DFT results

Within HSE06+D3(BJ), PdPt5S12 (C2/m) (-0.8% [100] uniaxial strain) is found to have a calculated E_g (direct) of 1.379 eV.